DFT results

* MgSnP2 (magnesium tin phosphide) in #122, (110) facet: the study of adsorption in HSE06+D4 (starting from r2SCAN+rVV10's structures) HSE06-D4 adsorption energy of CO -0.76 eV
* Nb7InGa24 intermetallic in #123: r2SCAN meta-GGA incompressibility 121 GPa